| Compound | Space group | Case | Method | Remark | Result | observed |
|---|---|---|---|---|---|---|
| AlCuNi2 | Pmmm | (110) face, 4.1 Å film | GGA-PBEsol | - | work function Φ 4.78 eV | - |
| HfZr2NbN4 | P4/mmm | (110) surface, 11.2 Å film | r2SCAN meta-GGA | - | DOS within ~0.2 eV of EF 0.326 states/eV per atom | - |
| Cu2O5W | C2/m | - | BLYP | - | calculated largest energy gap near the Fermi level 2.480 eV; calculated energy gap between occupied and unoccupied states 0.000 eV | - |
| Rh2Ta | Cmmm | (010) face, 17.9 Å film | r2SCAN+rVV10 | - | calculated E_gap 0.00 eV | - |
| Bi3S6Sb | - | (110)-oriented film, about 8 Å thick (on the ordered crystal's own axes), with Te for the outermost S | GGA-PBEsol | - | average nearest-neighbor distance 2.723 angstrom; height difference Δz between the highest and lowest atoms 7.479 angstrom; first-neighbor distance from a substitutional site to the film's host atoms 2.918 angstrom | - |
| AuCu2In4 | C2/m | (100) surface, 7.1 Å film | mBEEF | doubtful: it includes the strain energy of another functional's geometry | surface energy σ 0.78 J m-2 | - |
| Ga2TeS | - | Ge substituting for Ga (next to 1 Ga, 1 S and 2 Te) in a sheet, 1 in 16 | SOGGA | doubtful | work function Φ 3.94 eV | - |
| CdMgS2 | Pna21 | - | HSE06 hybrid DFT | - | calculated E_gap 3.33 eV | - |
| Al2ScSi | I-4m2 | (100) face, 9.7 Å film | r2SCAN+D3(BJ) | - | work function Φ 3.89 eV | - |
| AlCuNbNi | F-43m | - | GGA-PBEsol | - | DOS within ~0.4 eV of EF 0.576 states/eV per atom | - |
| 1T-PtS2 | - | - | GW (G0W0 from r2SCAN) | - | calculated largest energy gap near the Fermi level 1.337 eV; calculated energy gap between occupied and unoccupied states 1.337 eV | band gap 0.95 eV |
| Cs2SeS2 | Cmc21 | O substituting for S, 1 in 12 | HSE06 hybrid DFT | - | lattice parameter a 7.813 angstrom; b-axis lattice constant 11.08 angstrom; lattice constant c 8.365 angstrom; mean nearest-neighbor distance dNN of the dopant site 1.754 angstrom; relative variation of the volume per atom -1.359 % | - |
| GaK | Pnma | neutral interstitial hydrogen atom, 32-atom cell | GGA-PBEsol | - | DOS within ~0.4 eV of EF 0.348 states/eV per atom | - |
| CoCrO4 | Cmcm | (110) surface, 4.5 Å film | r2SCAN meta-GGA | - | electron affinity χ 6.14 eV | - |
| Ga4MgSr | - | (10-10)-oriented film, about 12 Å thick (on the ordered crystal's own axes), with In for the outermost Ga | r2SCAN meta-GGA | doubtful | DOS within ~0.2 eV of EF 0.386 states/eV per atom | - |
| AlCo | P3m1 | (11-20) face, 5.3 Å film | r2SCAN meta-GGA | - | average nearest-neighbor distance 2.395 angstrom; film thickness t from the outermost nuclear positions 4.354 angstrom; shortest interatomic distance d_min 2.303 angstrom | - |